Calculated properties

According to an independent-particle absorption spectrum (r2SCAN, shifted to G0W0's gap), Ba(NH₂)₂ (C2/m, No. 12) (gap: G0W0, wavelength: 589, thickness: 500) has a Abbe number of 41.0.
At the r²SCAN level, RbLaBe₄P₄ (P4/mmm, No. 123) (spin polarisation off) shows a bulk modulus of 61 GPa.
At the r²SCAN level, MoCrReB₆ (P3m1, No. 156) shows a calculated band gap of 0.00 eV.
According to r2SCAN+U+rVV10, Mn₂AsCl (P4mm, No. 99) has a largest atomic moment of 4.38 μB, a magnetisation of 0.00 T and a lead of parallel spins over the best other order of -140.2 meV per magnetic atom.